## an interstitial O2 molecule in amorphous In-Zn oxide (In:Zn = 1:2), at a site beside a void where it rests at charge 0 as a triplet O2 molecule, with O bonded to no metal, and O bonded to no metal, Fermi level at the conduction band minimum, against O2 gas
HSE06 results
remark: a learned potential made the glass; not checked against measurements, and a related check on crystals missed; without dispersion; one site in one model
formation energy of the defect in the 0 charge state: 1.26 eV
formation energy of the defect in the -1 charge state: 0.73 eV
formation energy of the defect in the -2 charge state: 0.01 eV